{"compound": "K2GeCl6", "space_group": "I4/m", "system": "+4.5% shear strain between [100] and [001]", "method": "WC", "calculated minimum direct energy gap [eV]": 1.985}